optB88-vdW//rev-vdW-DF2 gives Al–F scission in adsorbed Al(CH3CH(CH2)CH3)3F yielding surface-bound Al(CH3CH(CH2)CH3)3 and F fragments on Al/Ir-terminated IrAl(110) (remark: the same calculation in rev-vdW-DF2 missed its lab check; a bond is so stretched that an adsorbate may be little more than its pieces; the barrier may be far too high, as the path may not begin at the reactant's lowest pose) an energy barrier for the surface reaction from the adsorbed initial state of 1.22 eV.
r²SCAN gives a Ga atom (neighbours O at 1.82, 1.90 and 1.93 Å; H at 2.03 Å; nearest metal Ga at 2.87 Å; 1.67 Å from the defect) at an O vacancy holding one H (charge 0; as H on metal; the missing O was bonded to 3 Ga; nearest metals Ga at 1.3 Å, Ga at 1.7 Å, Ga at 2.8 Å, Ga at 3.3 Å and Ga at 3.5 Å) in amorphous Ga-Zn oxide (Ga:Zn = 5:1) (remark: a learned potential made the glass; this form is never the stable one in HSE06) a s-projected atomic spin population (PAW sphere) of 0.032 electrons, an α minus β p-electron population in the atom's PAW sphere of 0.041 electrons and a d-projected spin population within the atomic PAW sphere of 0.011 electrons.
r²SCAN predicts that P substituting for Hf in monoclinic HfO2 [P2_1/c] (charge -1, atom: O with 1 P at 1.65 Å and 2 Hf at 2.12 to 2.24 Å, 1.6 Å from the defect) has a net Bader charge on O in the ground state of -1.46 e and a Bader charge difference Δq of O (defective minus pristine crystal) of -0.17 e.
transition-state theory on optB88-vdW//r2SCAN+rVV10 gives MoCl5 adsorbed on a full inhibitor layer of butanethiol (bound by BuSH → C4H9S* + ½ H2; 5.9 per nm²) on clean molybdenum (110) surface (cell footprint 1.54 nm²) (remark: not checked against measurements; each molecule is taken to wait as the bound ion; it binds more strongly between the inhibitors; the adsorbed precursor is ionized, so this holds only at about one per cell; with estimated vibrations) an Arrhenius activation energy for molecular desorption (400 °C) of 1.38 eV, a log10 of the molecular desorption rate constant in s⁻¹ at 250 °C of 3.5, a log10 of the molecular desorption rate constant in s⁻¹ at 400 °C of 6.5 and a log10 of the molecular desorption rate constant in s⁻¹ at 550 °C of 8.4.
GGA-PBEsol gives ZrAu3 [Pmmn] (with lattice parameters ordered a < b) (remark: not checked against measurements) an a-axis Drude plasma energy squared of 16.2 eV², a squared Drude plasma frequency (ħω_p)² along b of 29.1 eV² and a ħ²ω_p² (Drude, E ∥ c) of 12.4 eV².
PBE0-D3(BJ)/SMD//B3LYP-D4 gives the aqueous cleavage of the Si-P bond of SiH2(OH)-PH2 (a cluster model of phosphorus-doped silicon) by HF2⁻ (3 additional explicit water molecules, 1 M etchant, associative mechanism) (remark: this method missed its lab check; no saddle was found, so a constrained structure stands in for it) a G(TS1) − G(separated reactants) for Si–F formation at 25 °C of 47.5 kJ mol⁻¹.
rev-vdW-DF2//r2SCAN+rVV10 gives bis(ethylcyclopentadienyl)ruthenium adsorbed on a full inhibitor layer of pyridine (bound by pyridine → C5H4N* + ½ H2; 4.5 per nm²) on clean TiN(100) surface (cell footprint 1.78 nm²) (remark: not checked against measurements) a ΔE_ads for the molecularly adsorbed state (negative = stable) of -0.60 eV.
transition-state theory on rev-vdW-DF2//r2SCAN+rVV10 gives the reaction Ru(tmm)(CO)3 → C7H5O3Ru* + H* (by C-H scission; Ru(tmm)(CO)3 = tricarbonyl(trimethylenemethane)ruthenium) at a full inhibitor layer of butanal (bound by butanal → C4H7O* + ½ H2; 4.0 per nm²), less one molecule per cell, on clean tungsten (110) surface (A = 1.48 nm², P = 10 Pa) (remark: not checked against measurements; from a constrained structure, not a true saddle; no path to this product was searched; the inhibitors move aside, over an unknown barrier; the top may be a constrained point on the way into the layer; with estimated vibrations) a log10 of the site-normalised net rate (s⁻¹) at 150 °C, parallel reactions not considered of -8.3, a log10 of the site-normalised net rate (s⁻¹) at 250 °C, parallel reactions not considered of -7.5 and a log10 of the site-normalised net rate (s⁻¹) at 350 °C, parallel reactions not considered of -6.9.